Calculated properties

amorphous phase of InGaZnO4 (270 K/ps quench), In atom (neighbours O at 2.10, 2.11, 2.13, 2.15, 2.26 and 2.56 Å; nearest metal In at 3.08 Å), no defects, quench #1; r2SCAN ΔSCF (remark: not checked against measurements; a learned potential made the glass); core-level In 3d binding-energy shift (relative to its element's mean in the defect-free film) -0.25 eV
amorphous InGaZnO_x (In/Ga/Zn molar ratio 4/1/1), In atom (neighbours O at 2.13, 2.17, 2.18, 2.23, 2.24 and 2.30 Å; nearest metal In at 3.17 Å), no defects, quench #2; r2SCAN ΔSCF (remark: not checked against measurements; a learned potential made the glass); core-level In 3d binding-energy shift (relative to its element's mean in the defect-free film) 0.03 eV
In-Ga-O in the amorphous phase (In:Ga at. ratio 1:1), In atom (neighbours O at 2.04, 2.06, 2.09 and 2.23 Å; H at 1.87 Å; nearest metal Ga at 3.00 Å; 1.87 Å from the defect) at an O vacancy holding one H (charge +1; as H on metal; the missing O was bonded to 3 In; nearest metals In at 2.0 Å, In at 2.1 Å, In at 2.5 Å, Ga at 3.2 Å and In at 3.5 Å); r2SCAN ΔSCF (remark: not checked against measurements; a learned potential made the glass; without the cell's charged background, about 0.2 eV higher per unit of positive charge); core-level In 3d binding-energy shift (relative to its element's mean in the defect-free film) 0.14 eV
amorphous InGaZnO_x (In/Ga/Zn molar ratio 10/1/1), In atom (neighbours O at 2.15, 2.17, 2.18, 2.18, 2.22 and 2.22 Å; nearest metal In at 3.14 Å; 2.91 Å from the defect) at interstitial H (charge +1; as a hydroxyl; nearest metals In at 2.5 Å, In at 2.6 Å, In at 2.8 Å, In at 2.9 Å and In at 2.9 Å); LAK ΔSCF on r2SCAN geometries (remark: not checked against measurements; a learned potential made the glass; the structure isn't a minimum in HSE06; includes a lasting rearrangement of the glass; without the cell's charged background, about 0.2 eV higher per unit of positive charge); core-level In 3d binding-energy shift (relative to its element's mean in the defect-free film) -0.31 eV
In-Zn-O in the amorphous phase (In:Zn at. ratio 1:2), In atom (neighbours O at 2.08, 2.13, 2.14, 2.20 and 2.24 Å; nearest metal Zn at 2.88 Å), no defects, quench #2; HSE06 ΔSCF on r2SCAN geometries (remark: not checked against measurements; a learned potential made the glass); core-level In 3d binding-energy shift (relative to its element's mean in the defect-free film) 0.13 eV
amorphous HfO2 on amorphous InGaZnO4, In atom (bonded to 5 O at 2.08 to 2.18 Å; 2.6 Å from the defect's centre; 4.5 Å into the amorphous InGaZnO4 from the interface) at an O vacancy (charge 0; 5.2 Å into the amorphous InGaZnO4 from the interface) in a stack; HSE06 ΔSCF (remark: atoms' shifts narrowly missed their lab check; one small model of the interface); core-level In 3d binding-energy shift (relative to the mean line inside the amorphous InGaZnO4 without the defect) 0.00 eV
amorphous InGaZnO_x (In/Ga/Zn molar ratio 3/1/2), In atom (neighbours O at 2.05, 2.06, 2.14, 2.14 and 2.20 Å; nearest metal In at 3.23 Å; 2.59 Å from the defect) at an O vacancy (charge +2; the missing O was bonded to 3 In; nearest metals In at 2.1 Å, In at 2.2 Å, In at 2.6 Å, In at 2.7 Å and Zn at 3.6 Å); r2SCAN ΔSCF (remark: not checked against measurements; a learned potential made the glass; without the cell's charged background, about 0.2 eV higher per unit of positive charge); core-level In 3d binding-energy shift (relative to its element's mean in the defect-free film) 0.46 eV
amorphous InGaZnO_x (In/Ga/Zn molar ratio 5/1/6), In atom (with a share of the trapped electrons; neighbours O at 2.09, 2.25 and 2.32 Å; H at 2.21 Å; nearest metal In at 2.88 Å; 1.92 Å from the defect) at an O vacancy holding one H (charge -1; as H on metal; the missing O was bonded to 3 In; nearest metals In at 1.9 Å, In at 2.2 Å, In at 2.4 Å, In at 2.5 Å and Ga at 3.6 Å); r2SCAN ΔSCF (remark: not checked against measurements; a learned potential made the glass; it may ionize in a larger cell; metals trap two of the electrons, and in HSE06 such forms are almost never as stable as charge +1; includes a lasting rearrangement of the glass; without the cell's charged background, about 0.2 eV higher per unit of positive charge); core-level In 3d binding-energy shift (relative to its element's mean in the defect-free film) -0.13 eV
c-indium oxide, nearest-neighbor C_O–C_O pair, charge +2, atom: In with 4 O at 2.10 to 2.15 Å and 2 C at 2.27 Å, 2.3 Å from the defect; r2SCAN ΔSCF (remark: such values missed their lab check, which had only other elements); core-level In 3d binding-energy shift (relative to the same site in the perfect crystal) 1.10 eV; core-level In 3d binding-energy shift (relative to the mean over In's sites in the perfect crystal) 1.11 eV; initial-state part of the In 3d shift (relative to the same site in the perfect crystal) 1.27 eV; final-state (screening) part of the In 3d shift (relative to the same site in the perfect crystal) -0.17 eV
amorphous InGaZnO_x (In/Ga/Zn molar ratio 5/1/3), nearest metal to an H on metal at interstitial H (charge -1); r2SCAN ΔSCF (remark: not checked against measurements; a learned potential made the glass; without the cell's charged background, about 0.2 eV higher per unit of positive charge; some sites include a lasting rearrangement of the glass; most sites probably have a lower form); core-level In 3d binding-energy shift (relative to its element's mean in the defect-free film, mean over 9 sites where that is In) -0.21 eV; core-level In 3d binding-energy shift (relative to its element's mean in the defect-free film, lowest of 9 sites where that is In) -0.49 eV; core-level In 3d binding-energy shift (relative to its element's mean in the defect-free film, highest of 9 sites where that is In) 0.02 eV; core-level Zn 2p binding-energy shift (relative to its element's mean in the defect-free film, mean over 7 sites where that is Zn) -0.12 eV; core-level Zn 2p binding-energy shift (relative to its element's mean in the defect-free film, lowest of 7 sites where that is Zn) -0.30 eV; core-level Zn 2p binding-energy shift (relative to its element's mean in the defect-free film, highest of 7 sites where that is Zn) 0.14 eV
zincblende indium phosphide in F-43m, No. 216, V_P defect, charge -1, atom: In with 3 P at 2.59 to 2.74 Å and 1 In at 3.04 Å, 2.2 Å from the defect; r2SCAN ΔSCF (remark: such values missed their lab check, which had only other elements; one k-point can split like atoms by about 0.3 eV); core-level In 3d binding-energy shift (relative to the perfect crystal) -0.46 eV; initial-state part of the In 3d shift (relative to the perfect crystal) -0.26 eV; final-state (screening) part of the In 3d shift (relative to the perfect crystal) -0.20 eV
In-Zn-O in the amorphous phase (In:Zn at. ratio 1:1), In atom (neighbours O at 2.14, 2.15, 2.21, 2.24, 2.28 and 2.31 Å; nearest metal Zn at 3.14 Å; 2.59 Å from the defect) at interstitial H (charge +1; as a hydroxyl; nearest metals Zn at 2.5 Å, In at 2.6 Å, In at 2.6 Å, Zn at 2.6 Å and Zn at 2.9 Å); LAK ΔSCF on r2SCAN geometries (remark: not checked against measurements; a learned potential made the glass; includes a lasting rearrangement of the glass; without the cell's charged background, about 0.2 eV higher per unit of positive charge); core-level In 3d binding-energy shift (relative to its element's mean in the defect-free film) 0.43 eV
amorphous InGaZnO_x (In/Ga/Zn molar ratio 3/2/1), In atom (with a share of the trapped electrons; neighbours O at 2.16, 2.28, 2.31 and 2.38 Å; nearest metal In at 2.89 Å; 5.52 Å from the defect) at interstitial H (charge -1; as a hydroxyl; nearest metals Ga at 2.3 Å, Zn at 2.5 Å, Ga at 2.6 Å, In at 2.8 Å and In at 2.8 Å); r2SCAN ΔSCF (remark: not checked against measurements; a learned potential made the glass; metals trap two of the electrons, and in HSE06 such forms are almost never as stable as charge +1; includes a lasting rearrangement of the glass; without the cell's charged background, about 0.2 eV higher per unit of positive charge); core-level In 3d binding-energy shift (relative to its element's mean in the defect-free film) -0.02 eV
amorphous In-Ga-Zn oxide (In:Ga:Zn = 2:2:1), In atom (neighbours O at 2.17, 2.19, 2.22, 2.24, 2.24 and 2.25 Å; nearest metal Ga at 2.93 Å; 2.3 Å from the defect) at interstitial H (charge +1; as a hydroxyl; nearest metals In at 2.3 Å, Ga at 2.6 Å, In at 2.6 Å, In at 2.7 Å and Ga at 2.9 Å); HSE06 ΔSCF on r2SCAN geometries (remark: not checked against measurements; a learned potential made the glass; without the cell's charged background, about 0.2 eV higher per unit of positive charge); core-level In 3d binding-energy shift (relative to its element's mean in the defect-free film) 0.42 eV
amorphous In-Ga oxide (In:Ga = 1:5), In atom (neighbours O at 2.08, 2.09, 2.13, 2.18 and 2.20 Å; nearest metal Ga at 2.88 Å; 2.38 Å from the defect) at an O vacancy (charge +2; the missing O was bonded to 1 In and 2 Ga; nearest metals Ga at 2.0 Å, In at 2.4 Å, Ga at 2.5 Å, Ga at 3.4 Å and Ga at 3.7 Å); HSE06 ΔSCF on r2SCAN geometries (remark: not checked against measurements; a learned potential made the glass; the structure isn't a minimum in HSE06; includes a lasting rearrangement of the glass; without the cell's charged background, about 0.2 eV higher per unit of positive charge); core-level In 3d binding-energy shift (relative to its element's mean in the defect-free film) 0.67 eV
amorphous InGaZnO_x (In/Ga/Zn molar ratio 2/1/1), In atom (with a share of the trapped electrons; neighbours O at 2.11, 2.20, 2.32 and 2.56 Å; nearest metal In at 2.90 Å; 4.99 Å from the defect) at an O vacancy holding one H (charge -1; as H on metal; the missing O was bonded to 3 In and 1 Zn; nearest metals Zn at 1.9 Å, In at 2.2 Å, In at 2.2 Å, In at 2.8 Å and Zn at 3.5 Å); HSE06 ΔSCF on r2SCAN geometries (remark: not checked against measurements; a learned potential made the glass; it may ionize in a larger cell; metals trap two of the electrons, and in HSE06 such forms are almost never as stable as charge +1; without the cell's charged background, about 0.2 eV higher per unit of positive charge); core-level In 3d binding-energy shift (relative to its element's mean in the defect-free film) -0.39 eV
amorphous InGaZnO_x (In/Ga/Zn molar ratio 2/1/2), In atom (with a share of the trapped electrons; neighbours O at 2.13, 2.17, 2.24 and 2.41 Å; nearest metal Zn at 2.53 Å; 2.88 Å from the defect) at interstitial H (charge -1; as a hydroxyl; nearest metals Zn at 2.6 Å, In at 2.7 Å, In at 2.7 Å, Zn at 2.9 Å and In at 2.9 Å); HSE06 ΔSCF on r2SCAN geometries (remark: not checked against measurements; a learned potential made the glass; it may ionize in a larger cell; metals trap two of the electrons, and in HSE06 such forms are almost never as stable as charge +1; without the cell's charged background, about 0.2 eV higher per unit of positive charge); core-level In 3d binding-energy shift (relative to its element's mean in the defect-free film) -0.88 eV
amorphous InGaZnO_x (In/Ga/Zn molar ratio 4/2/3), In atom (neighbours O at 2.14, 2.16, 2.16, 2.27 and 2.34 Å; H at 1.99 Å; nearest metal Ga at 3.12 Å; 1.99 Å from the defect) at an O vacancy holding one H (charge +1; as H on metal; the missing O was bonded to 3 In; nearest metals In at 2.1 Å, In at 2.2 Å, In at 2.4 Å, In at 3.1 Å and In at 3.2 Å); r2SCAN ΔSCF (remark: not checked against measurements; a learned potential made the glass; without the cell's charged background, about 0.2 eV higher per unit of positive charge); core-level In 3d binding-energy shift (relative to its element's mean in the defect-free film) 0.24 eV
In-Ga-O in the amorphous phase (In:Ga at. ratio 3:1), In atom (with a share of the trapped electrons; neighbours O at 2.10, 2.13, 2.21 and 2.21 Å; nearest metal In at 3.11 Å; 4.67 Å from the defect) at interstitial H (charge -1; as a hydroxyl; nearest metals In at 2.5 Å, In at 2.5 Å, In at 2.8 Å, In at 3.0 Å and In at 3.1 Å); LAK ΔSCF on r2SCAN geometries (remark: not checked against measurements; a learned potential made the glass; it may ionize in a larger cell; metals trap two of the electrons, and in HSE06 such forms are almost never as stable as charge +1; includes a lasting rearrangement of the glass; without the cell's charged background, about 0.2 eV higher per unit of positive charge); core-level In 3d binding-energy shift (relative to its element's mean in the defect-free film) -0.21 eV
amorphous In-Ga-Zn oxide (In:Ga:Zn = 3:1:1), In atom (neighbours O at 2.12, 2.30, 2.30, 2.35 and 2.35 Å; H at 1.74 Å; nearest metal In at 3.01 Å; 1.74 Å from the defect) at interstitial H (charge -1; as H on metal; nearest metals In at 1.7 Å, In at 2.1 Å, In at 3.1 Å, In at 3.5 Å and Ga at 4.0 Å); LAK ΔSCF on r2SCAN geometries (remark: not checked against measurements; a learned potential made the glass; usually not the lowest form at this charge; includes a lasting rearrangement of the glass; without the cell's charged background, about 0.2 eV higher per unit of positive charge); core-level In 3d binding-energy shift (relative to its element's mean in the defect-free film) 0.04 eV
amorphous HfO2 on amorphous InGa3Zn2O8, In atom (bonded to 5 O at 2.04 to 2.19 Å; 3.1 Å from the defect's centre; 3.4 Å into the amorphous InGa3Zn2O8 from the interface) at C on O's site with added H (charge +4; spin moment 1 μB; 1.0 Å into the amorphous InGa3Zn2O8 from the interface) in a stack; PBEsol ΔSCF on HSE06 geometries (remark: atoms' shifts narrowly missed their lab check; one small model of the interface; the mean of any spin-split line; includes a wider rearrangement of the stack; atoms move off their sites; a lower structure may be missing); core-level In 3d binding-energy shift (relative to the same atom without the defect) 0.55 eV
In-Ga-O in the amorphous phase (In:Ga at. ratio 2:1), In atom (neighbours O at 2.05, 2.17, 2.19, 2.21 and 2.37 Å; H at 1.89 Å; nearest metal Ga at 3.11 Å; 1.89 Å from the defect) at an O vacancy holding two H (charge +2; as one H on metal and a hydroxyl; the missing O was bonded to 3 In and 1 Ga; nearest metals In at 2.1 Å, Ga at 2.1 Å, In at 2.4 Å, In at 2.6 Å and In at 3.3 Å); LAK ΔSCF on r2SCAN geometries (remark: not checked against measurements; a learned potential made the glass; without the cell's charged background, about 0.2 eV higher per unit of positive charge); core-level In 3d binding-energy shift (relative to its element's mean in the defect-free film) 0.11 eV
amorphous InGaZnO_x (In/Ga/Zn molar ratio 1/1/2), In atom (with a share of the trapped electrons; neighbours O at 2.05, 2.12, 2.22 and 2.36 Å; nearest metal In at 2.74 Å; 2.78 Å from the defect) at interstitial H (charge -1; as a hydroxyl; nearest metals Ga at 2.4 Å, In at 2.7 Å, In at 2.8 Å, Zn at 3.0 Å and In at 3.0 Å); LAK ΔSCF on r2SCAN geometries (remark: not checked against measurements; a learned potential made the glass; it may ionize in a larger cell; metals trap two of the electrons, and in HSE06 such forms are almost never as stable as charge +1; includes a lasting rearrangement of the glass; without the cell's charged background, about 0.2 eV higher per unit of positive charge); core-level In 3d binding-energy shift (relative to its element's mean in the defect-free film) -0.50 eV
amorphous InGaZnO_x (In/Ga/Zn molar ratio 1/3/6), In atom (neighbours O at 2.02, 2.11, 2.11, 2.25, 2.27 and 2.37 Å; nearest metal Ga at 2.93 Å), no defects, quench #3; HSE06 ΔSCF on r2SCAN geometries (remark: not checked against measurements; a learned potential made the glass); core-level In 3d binding-energy shift (relative to its element's mean in the defect-free film) -0.02 eV